Crystal	Symmetry	System	Theory	Remark	Result
the aqueous cleavage of the Si-As bond of SiH2(OH)-AsH2 (a cluster model of arsenic-doped silicon) by HF	-	3 further explicit waters, etchant at 1 mol/L, associative path	ωB97M-V/SMD//B3LYP-D4	this method missed its lab check; the change with temperature is unreliable	maximum Gibbs energy rise from the reactants or any minimum to a later transition state at 80 °C 66.6 kJ/mol; common logarithm of the transition-state theory (TST) rate per bond per second in 1 molar etchant at 80 °C 3.0
wurtzite Al0.75Sc0.25N with Y on 8.33% of the cation sites	-	stress-free, one quasi-random Al32Sc12Y4N48 cell	r2SCAN meta-GGA	the same calculation in r2SCAN+rVV10 missed its lab check	high-frequency dielectric constant perpendicular to the c axis 5.02; optical dielectric constant along the c-axis 5.20
first transition state in the aqueous cleavage of the Ge-O bond of Ge(OH)3-OGeH3 (a cluster model of GeO2) by H2O2 (keeping its O-O bond)	-	3 further explicit waters, etchant at 1 mol/L, associative path; at this point: Ge-O forms	B3LYP-D4/C-PCM	the vibrations don't confirm a saddle	Ge–O distance to the leaving group 1.773 angstrom; internuclear distance of the nascent Ge–O bond 2.341 angstrom; entering group–reaction centre–leaving group angle 79 degrees
the gas-phase reaction LaCp2F → LaCp2 + F	-	-	a collision-limit estimate on CCSD(T)//PBE0-D3(BJ)	not checked against measurements; a large T1 diagnostic	maximum possible log10 k∞ at 200 °C, k∞ in s⁻¹ -56.2; maximum possible log10 k∞ at 300 °C, k∞ in s⁻¹ -43.7; maximum possible log10 k∞ at 400 °C, k∞ in s⁻¹ -34.9
α-quartz SiO2	P3221	C on Si's site next to Ge on Si's site, charge +1, spin 1/2, about C1 symmetry, nucleus: Si with 4 O at 1.61 Å, 4.12 Å from the atom with the most spin	PBEsol on HSE06 geometries	the isotropic part lacks core polarization	A_iso(²⁹Si) -0.35 MHz; ²⁹Si anisotropic hyperfine parameter b (with A∥ = a + 2b) -0.33 MHz
Br atom elimination from CuBr2 upon gas-phase electron capture to leave the CuBr⁻ anion	-	-	PBE0-D3(BJ)//ωB97X-D3(BJ)	not checked against measurements; the double hybrid and the other functionals disagree	thermodynamic threshold (T = 0 K) 0.91 eV
amorphous InGaZnO4	-	In atom (bonded to 5 O; 2.69 Å from the defect) at interstitial H (charge +1; as a hydroxyl; nearest metals In at 2.5 Å, In at 2.7 Å, In at 2.7 Å, Ga at 2.7 Å and Ga at 2.8 Å)	HSE06 on r2SCAN geometries	such values missed their lab check, which had only other elements; a learned potential made the glass	indium-115 quadrupolar coupling C_Q 173 MHz
gas-phase dissociation InMe(nPr)⁻ → InMe⁻ + nPr	-	-	ωB97M-V//ωB97X-D3(BJ)	not checked against measurements	ΔE_diss(0 K) 2.07 eV
amorphous multicomponent oxide with In, Ga and Zn cations in a mole ratio of 1:1:2	-	Zn atom (bonded to 4 O at 1.93 to 2.11 Å) (the lower in coupling of 2 such), defect-free, quenched sample 4	r2SCAN meta-GGA	such values missed their lab check; a learned potential made the glass	⁶⁷Zn NMR quadrupolar coupling parameter C_Q -24.5 MHz; quadrupole asymmetry parameter η 0.24
anatase TiO2 supercell of 12 formula units containing 3 substitutional Sc (Ti site) and 1 interstitial Sc	-	lowest arrangement found, stress-free, space group P1	DD-PBE0 on r2SCAN+rVV10 geometries	not checked against measurements	calculated bandgap energy 4.15 eV
RhAl	Pm-3m	isolated [111] nanowire with a diameter of 0.44 nm, made, 6 atoms per repeat, as Al3Rh3	PBEsol on rescaled r2SCAN geometries	its moments gain little, and may vanish with more k-points	maximum magnetic moment per atomic site 0.22 Bohr magnetons; lowest site magnetic moment (largest moment taken as positive) 0.01 Bohr magnetons; net total of the atom-resolved magnetic moments (6-atom cell) 0.69 Bohr magnetons
ordered Hf0.5Zr0.5O2	Cmmm	Y dopant on a Zr site (Y_Zr)	DD-RSH-CAM	-	Y–O nearest-neighbour bond length for charge +1 2.10 angstrom; displacement of Y from the lattice site in charge state +1 0.37 angstrom; Y–O nearest-neighbour bond length for charge 0 2.16 angstrom; displacement of Y from the lattice site in charge state 0 0.14 angstrom; Y–O nearest-neighbour bond length for charge -1 2.22 angstrom; displacement of Y from the lattice site in charge state -1 0.01 angstrom
the gas-phase dissociation SiCl2Br2⁺ → SiCl2Br⁺ + Br	-	-	ωB97M-V//ωB97X-D3(BJ)	not checked against measurements	ΔE_diss(0 K) 1.08 eV
Ge	Fd-3m	perfect 0° (screw) dislocation, Burgers vector 1/2⟨110⟩, line along ⟨110⟩, lowest core structure found, dipole array with cores 20 Å apart	dielectric-dependent r2SCAN hybrid on r2SCAN geometries	not checked against measurements; the cell has little or no gap, so it may not be converged; a split core, whose energy depends on the cell; the lowest core is split in two, so its energy depends on the cell	E/L (core + elastic) 0.763 eV/Å
non-crystalline Si3N4 functionalized with NH2 at 4.3 groups/nm² and NH at 4.3 groups/nm²	-	Mo atom (bonded to 4 N, and to N of the surface) of intact adsorbed Mo(NMe2)4, coverage 0.86 per nm²	HSE06 ΔSCF on r2SCAN+rVV10 geometries	its lab check passed, but had no case like this; one small patch, and a learned potential made the glass; the surface is metastable, as it has a lower form; partly dissociated, with a bond stretched by over 18%; its calibration, in a metal, may not carry over; a bond of the surface opens; less sure for a transition metal in a compound	BE(Mo 3d5/2) relative to E_vac of the surface prior to adsorption (single-line experimental calibration) 234.09 eV
reaction 3 Al(CH3CH(CH2)CH3)3(g) + Ti(N(CH3)2)4(g) → Al3Ti(s) + 9 CH3C(CH2)CH3(g) + 4 CH3NCH2(g) + 13/2 H2(g)	-	-	optB88-vdW//rev-vdW-DF2	this method missed its lab check, putting depositions too far uphill	ΔE_elec of reaction 11.80 eV; ΔG at 200 °C with each gas at 1 bar -0.82 eV; ΔG at 300 °C with each gas at 1 bar -3.04 eV; ΔG at 400 °C with each gas at 1 bar -5.27 eV
layered hexagonal phase of GaN with an yttrium cation fraction of 8.33%, constrained to stay flat	-	clamped to the wurtzite phase's (0001) plane at -3% biaxial strain, one quasi-random Ga44Y4N48 cell	HSE06 on r2SCAN+rVV10 geometries	not checked against measurements	energy difference from the wurtzite film, E − E_film(wurtzite) 596.5 meV per formula unit
NaCl	Fm-3m	cleavage along the (110) plane, cut between atomic planes 1.98 Å apart, with Na and Cl outermost on both sides	r2SCAN+rVV10 on r2SCAN geometries	not checked against measurements	relaxed W_sep (1×1 cell, total for the two surfaces) 0.957 J/m²; unrelaxed work of separation (both surfaces combined) 1.013 J/m²; maximum traction under rigid separation (estimated at the r2SCAN peak-traction opening) 5.44 GPa
a-InZnO (In:Zn = 1:3)	-	Zn atom (bonded to 4 O at 1.86 to 2.08 Å), defect-free, quenched sample 4	r2SCAN with semicore states	such values missed their lab check; a learned potential made the glass	⁶⁷Zn NMR quadrupolar coupling parameter C_Q -29.3 MHz
elementary step Al(C2H5)3* → Al(C2H5)2* + C2H5* over the Al termination of θ-CuAl2(001) in the presence of 6.2 preadsorbed C2H5 species per nm²	-	1.46 nm² cell	rev-vdW-DF2	the surface itself rearranges; the layer rearranges into a higher form than its reference, and a lower one may exist	Al-C bond length in the transition state (breaking bond) 2.84 angstrom; transition-state imaginary-mode wavenumber with immobile slab atoms, sign dropped 88 cm⁻¹; net adsorbate charge at the transition state from Bader analysis -0.29 e; ΔZPE‡ (forward) 0.09 eV
a-InGaO (In:Ga = 1:5)	-	In atom (neighbours O at 2.04, 2.05, 2.23, 2.28, 2.40 and 2.48 Å; nearest metal Ga at 3.27 Å; 5.2 Å from the defect) at an O vacancy (charge +1; the missing O was bonded to 1 In and 2 Ga; nearest metals In at 2.0 Å, Ga at 2.0 Å, Ga at 3.1 Å, Ga at 3.1 Å and Ga at 3.5 Å)	r2SCAN meta-GGA	not checked against measurements; a learned potential made the glass; this method's Ga and In couplings were 30 to 70% too small in two measured radicals; the isotropic part lacks core polarization; this form is never the stable one in HSE06	¹¹⁵In isotropic hyperfine coupling constant 78.5 MHz; ¹¹⁵In HFCC (smallest-magnitude principal component) 76.5 MHz; principal value of A(¹¹⁵In) with the second-largest magnitude 76.7 MHz; largest-magnitude principal value of the ¹¹⁵In hyperfine tensor 82.2 MHz
O vacancy filled by one H in amorphous In-Ga-Zn oxide, In:Ga:Zn atomic ratio 2:1:2	-	charge -1, with H bonded to Zn at 1.60 Å, In at 2.31 Å, In at 2.32 Å, and 2.73 Å from the nearest O	r2SCAN meta-GGA	a learned potential made the glass; this method's wavenumbers just missed their lab check	highest harmonic vibrational frequency of H 1560 cm⁻¹; QB(H) -0.47 e
gas-phase reaction SiF(NMe2)3 → SiF(NMe2)2 + NMe2	-	-	a collision-limit estimate on CCSD(T)//PBE0-D3(BJ)	not checked against measurements	maximum possible log10 k∞ at 200 °C, k∞ in s⁻¹ -26.7; maximum possible log10 k∞ at 300 °C, k∞ in s⁻¹ -18.5; maximum possible log10 k∞ at 400 °C, k∞ in s⁻¹ -12.7
rock salt AlN with Zn on 12.5% of the cation sites and Mo on 4.17% of the cation sites	-	stress-free, one quasi-random Al40Zn6Mo2N48 cell	HSE06 on r2SCAN+rVV10 geometries	not checked against measurements	valence band top measured from that of the wurtzite phase, using anion alignment -0.12 eV; CBO with respect to the wurtzite phase (anion-aligned, positive if higher than in wurtzite) -0.08 eV
[Hf(OH)2(H2O)6]²⁺ + H4SiO4 = [Hf(H3SiO4)(OH)(H2O)5]²⁺ + 2 H2O (aqueous)	-	ligand, in any protonation state: silicate	ωB97M-V/C-PCM//B3LYP-D4 with no outer waters	not checked against measurements, and ωB97M-V/SMD's mean absolute error on binding constants is 8.1 log units	decimal logarithm of the equilibrium constant K at 25 °C 4.1
SiCl2F adsorbed on Mo/Si-terminated tetragonal MoSi2(110)	-	-	optB88-vdW//rev-vdW-DF2	the same calculation in rev-vdW-DF2 missed its lab check	reaction energy of formation from gaseous HF, SiH4, HCl and H2 -4.41 eV
rutile SnO2	P42/mnm	Al on Sn's site next to a vacancy of O, charge +2, spin 1/2, about Cs symmetry, nucleus: Al with 5 O at 1.79 to 2.03 Å, part of the defect, 2.03 Å from the atom with the most spin	PBEsol on HSE06 geometries	-	quadrupole coupling constant CQ(²⁷Al) 8.32 MHz; Voronoi spin population of the atom -0.007 electrons
isolated neutral Sr–Te diatomic system	-	lowest electronic state found, head-on collision, by centre-of-mass energy	scalar-relativistic ωB97M-V	not checked against measurements	distance of closest approach at 1000 eV 0.700 angstrom; distance of closest approach at 3000 eV 0.4916 angstrom
clean NiAl(110) slab	-	surface Ni atom (bonded to 6 Al and 4 Ni, and to Cl of the adsorbate; 0.2 Å below the adsorbate-free surface's top heavy atom; one of 2 alike) beside reacted SnCl4 (split into Cl3Sn (on Al and Ni) and Cl (on Al and Ni)), coverage 1.08 per nm²	r2SCAN ΔSCF on r2SCAN+rVV10 geometries	its lab check passed, but had no case like this; other products may be lower	Ni 2p3/2 core-level binding energy relative to EF (calibrated against one experimental peak) 852.45 eV; Ni 2p3/2 relative binding energy (substrate line set to zero) -0.42 eV; Ni 2p3/2 initial-state shift vs. the substrate line -0.41 eV; relaxation contribution to the Ni 2p3/2 chemical shift with respect to the substrate peak -0.01 eV
wurtzite-type GaN with magnesium substituted on 16.7% and silicon on 16.7% of the cation sites	-	(0001) film at -2% biaxial strain, one quasi-random Ga32Mg8Si8N48 cell, single domain	DFT-LDA	not checked against measurements	elastic constant C11 376 GPa; elastic constant C12 162 GPa; elastic constant C13 109 GPa; elastic constant C33 406 GPa; elastic constant C44 87 GPa
a-InGaO (In:Ga = 1:2)	-	O atom (bonded to 1 In and 2 Ga; to 2 In and 2 Ga without the defect; 3.88 Å from the defect) at interstitial H (charge +1; as a hydroxyl; nearest metals Ga at 2.5 Å, In at 2.6 Å, In at 2.6 Å, In at 2.9 Å and In at 2.9 Å)	r2SCAN meta-GGA	such values missed their lab check; a learned potential made the glass; includes a lasting rearrangement of the glass	¹⁷O quadrupolar coupling constant C_Q 3.14 MHz; quadrupole asymmetry parameter η 0.18
wurtzite GaN	-	Na dopant on a Ga site (Na_Ga), net spin 2 μB at charge 0 and 1 μB at charge -1	HSE06 hybrid DFT	-	offset ΔQ of the potential energy curve minima for charge states 0 and -1 1.67 amu^½ Å; largest atomic displacement between the 0 and -1 charge states 0.11 angstrom